Calculated properties

r2SCAN gives Y₂Zr₁₁C₁₂ in P-3, no. 147 a density of 6.26 g/cm^3, an energy above the convex hull of competing phases of 51 meV atom⁻¹, a cohesive energy of 7.37 eV/atom and a density of states at the Fermi level of 0.15 per eV per atom.
r2SCAN gives Tb₂MgNi₉Cu₃B₃ in R-3m, no. 166 a density of 8.33 g/cm^3, an energy above the convex hull of competing phases of -24 meV atom⁻¹ and a density of states at the Fermi level of 0.38 per eV per atom.